Calculated properties

Compound	System	Functional	Remark	Energy with respect to 0.875 BaTiO₃ + 0.125 SrZrO₃ in their perovskite phases [meV per formula unit]
Sr/Zr co-doped BaTiO₃ perovskite (1 Sr replacing Ba and 1 Zr replacing Ti per 8 f.u.)	quasi-random site occupation (one cell), zero-stress geometry	r2SCAN+rVV10	not checked against measurements	-7.7